First-principles data

formula & symmetry & case & theory & remark & result \\
\hline
the reaction Mo(NH3)I2* → MoI2* + NH3* on Mo/N-terminated β-Mo2N(001) & - & - & RPBE//rev-vdW-DF2 & the barrier may be far too high, as the path may not begin at the reactant's lowest pose & activation barrier from the adsorbed reactant 0.67 eV \\
MgZnO2 & Pmc21 & K on Zn's site, an ordered alloy & HSE06 & not checked against measurements & zero phonon line (electron capture at charge 0) 2.93 eV; relaxation energy (electron capture at charge 0) 1.03 eV; mean phonon energy (electron capture at charge 0) 54 meV; lower bound on the Huang Rhys factor (electron capture at charge 0) 19.1; classical barrier to nonradiative capture (electron capture at charge 0) 0.88 eV; emission peak if radiative (electron capture at charge 0) 1.90 eV \\
W$_{2}$C (tungsten hemicarbide) & #162 & magnesium diffusing by the vacancy mechanism, on W's site, paired with a vacancy of W, rich limits set by the pure elements or spontaneous vacancies, ignoring other compounds & optB86b-vdW on r2SCAN geometries & the same calculation in r2SCAN missed its lab check; diffusion in real samples may be far faster & activation energy of diffusion with equilibrium vacancies (W-rich) 4.73 eV; activation energy of diffusion with equilibrium vacancies (C-rich) 4.65 eV \\
a perfect crystal of fcc Cu & - & pulled normal to (114) at 0 K with the lateral lattice held and no shear, in its smallest cell, which allows no slip, tension positive & r2SCAN & - & normal stress (at 18% strain) 21.4 GPa; normal stress (at 21% strain) 22.7 GPa; normal stress (at 24% strain) 23.4 GPa; normal stress (at 27% strain) 23.8 GPa; normal stress (at 30% strain) 23.9 GPa; normal stress (at 30.75% strain) 23.9 GPa \\